an N vacancy with added H near the interface of h-BN on monolayer WSe2, 1.9 Å into the h-BN from interface 1; TASK (remark: one site in one model; shallow levels aren't counted; includes a wider rearrangement of the stack; its depth differs with its charge); stable charge state across the band gap of monolayer WSe2: 0.00 e